Computed values

Pb2ZnS3 (space group I4/mmm)
functional: DFT-PBEsol
heat of formation: -0.5 eV per atom

Ba2MgHgAs4 (space group I-4m2)
functional: DFT-r2SCAN
heat of formation: -0.8 eV per atom

InGaAl4Bi4P2 (space group Cm)
functional: DFT (LDA)
heat of formation: 0.0 eV per atom

MoSnS2Se2 (space group C2/m)
functional: DFT (LDA)
heat of formation: -0.5 eV per atom

CrRePt6 (space group P4/mmm)
functional: WC
remark: doubtful: it includes the strain energy of another functional's geometry
heat of formation: -0.1 eV per atom

Co5NiSe8 (space group F-43m)
functional: mBEEF
remark: doubtful: it includes the strain energy of another functional's geometry
heat of formation: -0.3 eV per atom

Pd3C (space group P6322)
functional: DFT-HSE06
remark: doubtful: it includes the strain energy of another functional's geometry
heat of formation: 0.1 eV per atom

In4Bi (space group P-3m1)
functional: RPA@r2SCAN
remark: doubtful: it includes the strain energy of another functional's geometry
heat of formation: 0.0 eV per atom